Calculated properties

Ag(001) on Ga2O3(010) (β-gallia structure); r²SCAN+rVV10 with HSE06 band edges; Schottky barrier to the conduction band 1.41 eV
CuAlTe2 (110)/GaSb (110) heterointerface; HSE; VBM of CuAlTe2 relative to GaSb -0.60 eV
CuAl2 (101)/NiCl2 (0001); r²SCAN+rVV10; shortest film–substrate distance 3.25 Å; interfacial dipole energy -0.49 eV
SnSe on BiOI; r²SCAN+rVV10 (remark: unreliable, as it has next to no gap); interlayer adhesion energy 15.02 meV/Å²; interlayer spacing 3.537 Å; interface dipole potential step 0.081 eV
P6222 NbSi2(10-10) on P4/nmm NdSF(001); r²SCAN+rVV10; shortest film–substrate distance 2.66 Å; interfacial dipole energy -1.32 eV
amorphous SiO2/largely crystalline HfO2 stack with an Dy–Ca oxide layer, 75% Dy and 25% Ca; r²SCAN (remark: a learned potential made the glass); threshold-voltage change (ΔV_TH) -0.595 V; extra thickness 2.424 Å; energy relative to the crystalline oxide, normalised per cation -0.190 eV
HfO2 (010) [Pbca]/LuNbO4 (010); r²SCAN+rVV10; work of separation 2.82 J/m2; shortest film–substrate distance 2.12 Å; interfacial dipole energy 0.32 eV
TiSi2 (001) [Cmcm]/CaSe (100); r²SCAN+rVV10; shortest film–substrate distance 2.85 Å; interfacial dipole energy 1.03 eV
a-ZrO2–Pd3Be interface; r²SCAN (remark: a learned potential made the glass); workfunction of the detached gate metal 4.647 eV; unrelaxed W_ad 1.528 J/m2
amorphous SiO2/largely crystalline HfO2 stack with an Dy–Zr oxide layer, 75% Dy and 25% Zr; r²SCAN (remark: a learned potential made the glass); threshold-voltage change (ΔV_TH) -0.361 V; extra thickness 2.553 Å; energy relative to the crystalline oxide, normalised per cation -0.005 eV
Mo3Si/Si (110) Schottky contact, with Li segregation; r²SCAN; interface energy per unit area 1.05 J/m2
Ga2AsP (112) [zincblende (110)]/InGaSb2 (100) [zincblende (110)]; r²SCAN+rVV10; work of separation 0.69 J/m2; shortest film–substrate distance 2.56 Å; interfacial dipole energy 0.33 eV
Ag (001) in contact with Al-ended Nb2AlC (0001); r²SCAN+rVV10; work of separation 2.83 J/m2; adhesion energy W_ad (capped at twice the metal's surface energy) 2.59 J/m2; θ_c 0 deg; interfacial separation 2.04 Å
(11-20)-oriented Sc3Si5 contact on (001)-oriented silicon, with tin substituted for silicon at the interface, 0.56×10¹⁴ atoms/cm²; r²SCAN (remark: an idealized interface; this method failed its lab check); segregation energy relative to bulk silicon -0.59 eV; dopant energy at the interface relative to that in bulk Sc3Si5 -0.43 eV; ΔSBH for electrons (doped − undoped) 0.04 eV
a-HfO2–InAlAs2 interface; r²SCAN (remark: a learned potential made the glass; this method failed its lab check); ρ (insulator) 8.912 g cm⁻³; gate dielectric optical permittivity ε_opt 4.128
F-43m ZnS(110) on F-43m CuBr(110); HSE (remark: not checked against measurements); VBM of ZnS relative to CuBr -1.12 eV; CBM of ZnS relative to CuBr 0.10 eV
hexagonal BN (0001)/CoSi2 (111); r²SCAN+rVV10 (remark: an idealized interface; this method failed its lab check); inverse interface capacitance 1/C_i (ions frozen) 4.0 m²/F; ΔEOT (frozen ions) 1.4 Å
amorphous P0.7Ta0.3O2.5 on 3C-SiC; r²SCAN (remark: a learned potential made the glass; this method failed its lab check); ρ (insulator) 3.356 g cm⁻³; gate dielectric optical permittivity ε_opt 2.504
CuCl (110)/Ga2AsP (112) [zincblende (110)] heterointerface, fit 2; r²SCAN+rVV10 (remark: not checked against measurements); VBM of CuCl relative to Ga2AsP 0.38 eV; CBM of CuCl relative to Ga2AsP -0.11 eV
α-FeSi2/Ge (111) Schottky contact; r²SCAN; interface energy per unit area 1.75 J/m2
1T'-MoTe2 (001)/Cu2CdSiSe4 (110); r²SCAN+rVV10 (remark: this method failed a lab check: work of separation); work of separation 0.27 J/m2
Au(001) on TiSi(210) (FeB structure); r²SCAN+rVV10; work of separation 2.54 J/m2; adhesion energy W_ad (capped at twice the metal's surface energy) 2.54 J/m2; θ_c 35 deg; interfacial separation 1.69 Å
N in place of Si at the interface of TiSi(010) on Si(110), 1.59×10¹⁴ per cm²; r²SCAN (remark: another sort of site lies lower; a nearly equal site gives another shift; the contact is strongly strained; an idealized interface; this method failed its lab check); relative energy of an interstitial in bulk silicon (main interface site as zero) 1.93 eV; energy on the substitutional site in the interior of Si relative to the main interface site 2.19 eV; relative energy when substituting for Si in the 5th Si atomic layer (main interface site = 0) 2.10 eV; E(Si site, 3rd atomic layer of Si) − E(main interface site) 1.81 eV; energy difference ΔE for Si-site substitution in the first Si atomic layer, measured from the main interface site 0.00 eV; interstitial site energy at the interface, referenced to the main interface site -0.57 eV
cubic GeTe (100)/SrCaGe (100); r²SCAN+rVV10; work of separation 1.11 J/m2; shortest film–substrate distance 2.36 Å; interfacial dipole energy 2.00 eV